Calculated properties

[RPBE//rev-vdW-DF2] cyclo[C(C(CH)(CH₂))CCHC(CH₃)CHCH]* + O* → cyclo[C(C(CH)(CH₂))CCHC(CH₂)CHCH]* + OH* on Ru(10-15): activation barrier from the separately adsorbed reactants = 1.74 eV
[optB88-vdW//rev-vdW-DF2] the reaction MoO(CH3)F3* + H* → MoOF3* + CH4* on Mo(110) (remark: the same calculation in rev-vdW-DF2 missed its lab check; only an estimate, as no saddle converged): activation barrier from the separately adsorbed reactants = 1.29 eV